Simulation summary

rev-vdW-DF2 run on amorphous InGaZnO₄ with 6.9 OH/nm², band of the Si-N stretch of NH bonded to C and Si (mixed with the rock of SiH2 bonded to N and O; one mode per cell) at the reacting site before the step O-SiH2(NHtBu)* + H2O → O-SiH2(OH)* + tBuNH2 (earlier: SiH2(NHtBu)2 binds at O-H and loses NHtBu as tBuNH2), slab model with a cell area of 1.2 nm² (remark: not checked against measurements; one small patch, and a learned potential made the glass) finished: IR intensity per cell with the field normal to the surface = 5.6 km/mol
PBEsol run on α-cristobalite SiO₂(101) with OSi(CH3)3 and OH surface densities of 2.4 and 2.4 nm⁻², respectively, band of the antisymmetric deformation of CH3 bonded to Si (10 modes per cell) at the reacting site after the step O-H* + SiMe3(NMe2) → O-SiMe3* + HNMe2, slab model with a cell area of 1.6 nm² (remark: not checked against measurements; one of several forms of this termination; the product may have lower forms) finished: IR intensity per cell with the field normal to the surface = 9.1 km/mol
r2SCAN+rVV10 run on Ge(111) with 100% of its topmost atoms present as Ge–H (one H each), band of the antisymmetric Si-C stretch of CH3 bonded to Si (mixed with the rock of CH3 bonded to Si; 2 modes per cell) at the reacting site after the step Ge-H* + SiMe3(NMe2) → Ge-SiMe3* + HNMe2, slab model with a cell area of 1.2 nm² (remark: not checked against measurements; the product may have lower forms) finished: IR intensity per cell with the field normal to the surface = 0.0 km/mol
PBEsol run on adsorbate-free Ir(111), band of the symmetric Ir-O stretch of O bonded to three Ir (one mode per cell) at the reacting site after the step RuO4 → RuO3* + O*, slab model with a cell area of 1.0 nm² (remark: not checked against measurements; the product may have lower forms) finished: IR intensity per cell with the field normal to the surface = 1.6 km/mol
PBEsol run on otherwise clean Si0.75Ge0.25(001)-2×1, band of the Si-Cl stretch of Cl bonded to Si (one mode per cell) at the reacting site before the step Cl* + H* → HCl(g) (at neighbouring atoms of two dimers in one row (Si-Cl and Si-H)), slab model with a cell area of 2.4 nm² (remark: not checked against measurements; rough, from few k-points) finished: sum of the two in-plane components of the infrared intensity per cell = 24 km/mol
PBEsol run on β-Si₃N₄(0001) functionalized with NH₂ at 6.0/nm² and NH at 6.0/nm², band of the twist of NH2 bonded to Hf and Si (mixed with the wag of NH2 bonded to Hf and Si; 2 modes per cell) at the reacting site after the step N-H* + HfCl4 → N-HfCl3* + HCl, slab model with a cell area of 1.5 nm² (remark: not checked against measurements; the product may have lower forms) finished: IR intensity per cell with the field normal to the surface = 28 km/mol
r2SCAN+rVV10 run on Si(100)-(2×1), with one H on each dimer atom, band of the umbrella of CH3 bonded to C (6 modes per cell) at the reacting site after the step Si-H* + Mo(NtBu)2(NMe2)2 → Si-Mo(NtBu)2(NMe2)* + HNMe2, 1.2 nm² cell (remark: not checked against measurements; the product may have lower forms) finished: IR intensity per cell with the field normal to the surface = 9.3 km/mol
r2SCAN+rVV10 run on bare α-Al2O3(0001), band of the antisymmetric deformation of CH3 bonded to Si (the higher in wavenumber of 2 such; one mode per cell) at the reacting site after the step SiMe3Cl → SiMe3* + Cl*, 1.4 nm² cell (remark: not checked against measurements; other bonds also changed, which the equation doesn't show; the product may have lower forms) finished: IR intensity per cell with the field normal to the surface = 1.5 km/mol
PBEsol run on zinc-blende ZnS(110), with one H2S for each top Zn, a third of them split into SH and H, band of the bend of SH bonded to Si and Zn (the lower in wavenumber of 2 such; one mode per cell) at the reacting site after the step S-H* + SiMe3(NMe2) → S-SiMe3* + HNMe2, 1.2 nm² cell (remark: not checked against measurements; the product may have lower forms; rough, from few k-points) finished: sum of the two in-plane components of the infrared intensity per cell = 52 km/mol
rev-vdW-DF2 run on bare Ru(0001), band of the symmetric C-H stretch of CH3 bonded to O (one mode per cell) at the reacting site before the step OMe* → H2C=O* + H* (earlier: OMe is adsorbed alone), 1.0 nm² cell (remark: not checked against measurements) finished: IR intensity per cell with the field normal to the surface = 20 km/mol
r2SCAN+rVV10 run on half a monolayer of O in threefold-hollow sites on Mo(110), 2×1, band of the S-H stretch of SH bonded to three Mo (one mode per cell) at the reacting site after the step H2S → SH* + H* (H2S dissociates at a bond to H), slab model with a cell area of 1.1 nm² (remark: not checked against measurements; the product may have lower forms) finished: IR intensity per cell with the field normal to the surface = 0.5 km/mol
rev-vdW-DF2 run on adsorbate-free Al(111), band of the antisymmetric Al-O stretch of O bonded to three Al (mixed with the Al-O stretch of O bonded to Al and Mo; the higher in wavenumber of 2 such; one mode per cell) at the reacting site after the step MoO2Cl2 → MoOCl2* + O*, slab model with a cell area of 1.1 nm² (remark: not checked against measurements; the product may have lower forms) finished: IR intensity per cell with the field normal to the surface = 0.8 km/mol
r2SCAN+rVV10 run on GaN(101̄0) passivated with one NH₂ group on every outermost Ga and one H atom on every outermost N, band of the antisymmetric deformation of CH3 bonded to Si (6 modes per cell) at the reacting site after the step N-H* + SiMe3(NMe2) → N-SiMe3* + HNMe2, slab model with a cell area of 1.0 nm² (remark: not checked against measurements; the product may have lower forms) finished: IR intensity per cell with the field normal to the surface = 11 km/mol
PBEsol run on bare Cu2O(111), band of the Cu-O stretch of O bonded to three Cu and Hf (mixed with the symmetric Hf-O stretch of O bonded to three Cu and Hf; the higher in wavenumber of 2 such; one mode per cell) at the reacting site after the step HfCl4 → HfCl3* + Cl*, 1.2 nm² cell (remark: not checked against measurements; another termination may be more stable; the product may have lower forms) finished: IR intensity per cell with the field normal to the surface = 61 km/mol
r2SCAN+rVV10 run on hydroxyl-terminated monoclinic HfO₂(1̄11) with 2.3 terminal and 2.3 bridged OH per nm², band of the bend of OH bonded to Hf (one mode per cell) at the reacting site before the step O-H* + GaEt3 → O-GaEt2* + C2H6, slab model with a cell area of 1.3 nm² (remark: not checked against measurements) finished: IR intensity per cell with the field normal to the surface = 26 km/mol
rev-vdW-DF2 run on hydroxylated h-La₂O₃(0001) (10.0 OH nm⁻²), band of the O-H stretch of hydrogen-bonded OH bonded to Hf and two La (one mode per cell) at the reacting site after the step O-HfCl3* + H2O → O-HfCl2(OH)* + HCl (earlier: HfCl4 binds at O-H and loses Cl as HCl), slab model with a cell area of 1.2 nm² (remark: not checked against measurements; one of several forms of this termination; the product may have lower forms) finished: IR intensity per cell with the field normal to the surface = 0.3 km/mol
PBEsol run on AlN(101̄0) passivated with one OH group on every outermost Al and one H atom on every outermost N, band of the Al-O stretch of OH bonded to Al and Hf (one mode per cell) at the reacting site after the step O-H* + Hf(NMe2)4 → O-Hf(NMe2)3* + HNMe2, slab model with a cell area of 0.9 nm² (remark: not checked against measurements; the product may have lower forms) finished: IR intensity per cell with the field normal to the surface = 33 km/mol
PBEsol run on bare rutile SnO₂(110), band of the skeletal bend at Sn bonded to six O (mixed with the Hf-O stretch of O bonded to Hf and three Sn; skeletal bend at Hf bonded to three Cl and three O; one mode per cell) at the reacting site after the step HfCl4 → HfCl3* + Cl*, slab model with a cell area of 1.3 nm² (remark: not checked against measurements; the product may have lower forms; less sure, as it couples to atoms that were held) finished: IR intensity per cell with the field normal to the surface = 4.9 km/mol
rev-vdW-DF2 run on adsorbate-free Rh(111), band of the antisymmetric deformation of CH3 bonded to two Rh (the lower in wavenumber of 2 such; one mode per cell) at the reacting site before the step Me* + H* → CH4 (earlier: CH4 dissociates at a bond to H), slab model with a cell area of 1.0 nm² (remark: not checked against measurements) finished: IR intensity per cell with the field normal to the surface = 0.0 km/mol